V_Ir^{0} in Ir3In7 (space group #229) (40-atom cell) was studied in OFR2, where its calculated gap between filled and empty levels equals 0.000 eV.
Cl_O in Rb2BaO2 (space group #12) (1 in 14) was studied in HSE (remark: doubtful: the run may have ended in a false, metastable or unconverged electronic or spin state), where its calculated gap between filled and empty levels equals 0.000 eV, its net spin moment of the cell equals 0.000 μB and its largest spin moment on one atom equals 0.000 μB.
Within optB88-vdW, V_Se^{0} in Pb5SSe2Te2 (space group #71) (30-atom cell) is found to have a calculated gap between filled and empty levels of 0.197 eV.
S_F in Cs2KCuF6 (space group #225) (1 in 24) was studied in HSE, where its calculated gap between filled and empty levels equals 1.540 eV, its net spin moment of the cell equals 9 μB and its largest spin moment on one atom equals 1.211 μB.